M-phase (P21/c) HfO₂ (111) film with 3 layers of metal ions and vacuum on both sides, with 4 adsorbed H₂O per face in a 49 Å² surface unit cell by r²SCAN on r²SCAN+rVV10 geometries (remark: not checked against measurements; sensitive to the arrangement of H) -> absolute difference in E_vac between the top and bottom surfaces 0.00 eV